Simulation summary

HISS run on monoclinic HfO2 (P21/c), interstitial H next to interstitial H, net spin 1 μB at charge +1 and 0 μB at charge 0, in a metastable form at charge 0 (remark: one charge is never the lowest (negative U); a lower electronic state was found; such values missed their lab check) finished: vertical photoionization energy (electron release from charge 0) = 1.21 eV